Simulation summary

- a-GaZnO (Ga:Zn = 1:1), O atom (bonded to 3 Ga; 2.85 Å from the defect) at an O vacancy holding one H (charge +1; as H on metal; the missing O was bonded to 2 Ga and 1 Zn; nearest metals Ga at 1.6 Å, Ga at 2.0 Å, Zn at 2.5 Å, Zn at 3.1 Å and Zn at 3.3 Å): LAK on r2SCAN geometries (remark: such values missed their lab check; a learned potential made the glass) NQCC C_Q for ¹⁷O 5.75 MHz
- interstitial hydrogen near the SiO2-on-Si0.75Ge0.25(110) interface, Si0.75Ge0.25 strained to Si, 0.2 Å inside the Si0.75Ge0.25 from interface no. 1, bonded to 1 Si for the +1 charge state, to 1 Si for the -1 charge state: HSE06 (remark: one site in one model; its rebonding leaves an atom further out short of a bond; its depth differs with its charge; this method missed its lab check; includes rebonding) ΔQ (+1/-1) 14.1 amu^½ Å
- a-InZnO (In:Zn = 1:3), Zn atom (neighbours O at 1.97, 1.99 and 2.03 Å; H at 1.59 Å; nearest metal Zn at 2.75 Å; 1.59 Å from the defect) at an O vacancy with one H 3.9 Å away (charge -1; as H on metal; the missing O was bonded to 1 In and 3 Zn; the metals nearest to the vacant site are Zn at 1.5 Å, Zn at 1.7 Å, Zn at 1.8 Å, Zn at 2.6 Å and Zn at 2.9 Å): HSE06 ΔSCF on r2SCAN geometries (remark: not checked against measurements; a learned potential made the glass; metals trap two of the electrons, and in HSE06 such forms are almost never as stable as charge +1; without the cell's charged background, about 0.2 eV higher per unit of positive charge) Zn 2p core-level binding energy shift relative to the Zn average in the defect-free film -0.16 eV
- a single Cl adatom on monolayer MoSe2: transition-state theory on PBEsol with r2SCAN+rVV10's prefactor (remark: the same calculation in r2SCAN+rVV10 missed its lab check on barriers) hopping rate per path in the easiest direction at 25 °C 9.3e+09 s⁻¹, hopping rate per path in the easiest direction at 100 °C 2.3e+10 s⁻¹
- layered hexagonal (held flat) GaN with Mg on 8.33% of the cation sites and Ge on 8.33% of the cation sites, stress-free, one quasi-random Ga40Mg4Ge4N48 cell: HSE06 on r2SCAN+rVV10 geometries (remark: not checked against measurements) ΔEv relative to wurtzite (anion alignment) 0.38 eV, ΔCBM vs. wurtzite, anion alignment -0.01 eV
- elementary step cyclo[CCCH2CHCHCHCHCH]* → cyclo[CCCH2CCHCHCHCH]* + H* on the Al/Cu-terminated θ-CuAl2(101) surface: harmonic transition-state theory on rev-vdW-DF2 (remark: this method missed its lab check on barriers) log10(kf/s⁻¹) at 200 °C -3.1, log10(kf/s⁻¹) at 300 °C -0.2, log10(kf/s⁻¹) at 400 °C 1.8, lg(k_rev/s⁻¹) at 300 °C, site-normalised, unit coverages 6.0
- bare hexagonal La2O3(0001), ordered monolayer of the alcohol C4H10O (R-OH → RO* + H*, R = butyl, H* on a surface anion), 4.99 molecules per nm², 2 per cell: rev-vdW-DF2 (remark: this kind of calculation missed its lab check; such tilts were far too large; includes a rearrangement of the surface) mean chain tilt from the substrate normal 12.5 °
- an N vacancy near the interface of Si3N4 on GaN(1-100), 0.5 Å into the GaN from interface 2, at a site bonded to 3 Ga + 1 Si: HSE06 (remark: one site in one model; this method missed its lab check) isotropic 69Ga hyperfine parameter at the most spin-polarized atom in charge state 0 814.1 MHz
- Si(110) with a monolayer of F (one on each outermost Si atom), etch step (*Si)(*SiF)2SiF + H2O(g) → (*Si)(*SiF)2Si(OH) + HF(g) (H2O replacing F), periodic slab with a lateral area of 1.25 nm²: r2SCAN+rVV10 (remark: this method missed its lab check on barriers) activation barrier relative to the adsorbed reactants 1.16 eV, barrier height relative to the separated reactants 0.73 eV, reverse barrier from the adsorbed products 0.41 eV
- the gas-phase protolysis MoCl3F3 + HCl → MoCl4F2 + HF: CCSD(T)//ωB97X-D3(BJ) (remark: the same calculation in ωB97M-V missed its lab check on activation energies; its basis overbinds saddles with such heavy atoms, so the barrier is probably too low) H(TS) − H(separated reactants) at 298 K on the singlet (S = 0) surface 76.8 kJ/mol
- gaseous MnO2F, name: fluorodioxomanganese: G0W0@ωB97X-D3(BJ)//ωB97X-D3(BJ) (remark: not checked against measurements; a ground state's spin is unsure) binding energy of occupied level 7, counted from the highest, with levels of like energy grouped 14.6 eV, binding energy of occupied level 8, counted from the highest, with levels of like energy grouped 15.1 eV, binding energy of occupied level 9, counted from the highest, with levels of like energy grouped 15.1 eV, binding energy of occupied level 10, counted from the highest, with levels of like energy grouped 15.7 eV, binding energy of occupied level 11, counted from the highest, with levels of like energy grouped 15.8 eV, binding energy of occupied level 12, counted from the highest, with levels of like energy grouped 16.3 eV
- ZrSiO4 [#141], N dopant on an O site complexed with a La dopant on a Zr site, charge +1, spin 1/2, about C1 symmetry, nucleus: Si with 3 O at 1.59 to 1.60 Å and 1 N at 1.81 Å, 1.81 Å from the atom with the most spin: HSE06 (remark: a lower, rearranged state exists) Voronoi spin population of the atom 0.004 electrons, site-projected net spin of s character (PAW sphere) -0.001 electrons, PAW-sphere p spin population of the atom 0.001 electrons, atomic d spin population ρd (PAW sphere) 0.005 electrons
- R3m InGaZnO4 with Ce substituted for 6.25% of the Ga atoms (7.7×10²⁰ cm⁻³), layered Ga/Zn ordering, periodically repeated neutral impurities, r2SCAN lattice of the pure host crystal, spin-orbit coupling not included: TASK on r2SCAN geometries (remark: not checked against measurements; its carriers are neither clearly free nor bound) mean energy of the third-lowest majority-spin Ce f level in the conduction band (above the valence band edge) 4.68 eV, bottom of the third-lowest majority-spin Ce f level in the conduction band (above the valence band edge) 4.68 eV, top of the third-lowest majority-spin Ce f level in the conduction band (above the valence band edge) 4.69 eV, filling of the third-lowest majority-spin Ce f level in the conduction band 0.0 %, share on Ce of the third-lowest majority-spin Ce f level in the conduction band 97 %
- GaSb (110) surface, no adsorbates, etch step (*Sb)2GaF → the surface without it + GaF(g) (GaF leaving; once the site has reacted with 1 HF), lateral cell area of 1.58 nm²: r2SCAN+rVV10 (remark: it's only for a move to another site; the saddle may be that of another motion) zero-point-energy contribution to the activation barrier -0.03 eV
- (101) facet of SiO2 (α-cristobalite) terminated by NH2 at an areal density of 4.9 nm⁻², band of the antisymmetric Hf-Cl stretch of Cl bonded to Hf (mixed with the symmetric Hf-N stretch of NH2 bonded to Hf and Si; one mode per cell) at the reacting site after the step N-H* + HfCl4 → N-HfCl3* + HCl, lateral cell size 1.6 nm²: HSE06-D3(BJ) (remark: one of several forms of this termination; the product may have lower forms) d_avg of the bonds involved in the stretching mode 2.409 Å
- wurtzite AlN, Sc dopant on an Al site complexed with a Li dopant on an Al site, charge +1, spin 3/2, about Cs symmetry, nucleus: Al with 4 N at 1.85 to 1.91 Å, 1.91 Å from the atom with the most spin, mean of 2 alike: HSE06 ²⁷Al quadrupolar coupling constant 5.05 MHz, nuclear quadrupole coupling asymmetry η 0.61, Voronoi spin population of the atom -0.003 electrons, site-projected net spin of s character (PAW sphere) -0.003 electrons, PAW-sphere p spin population of the atom -0.004 electrons, atomic d spin population ρd (PAW sphere) 0.004 electrons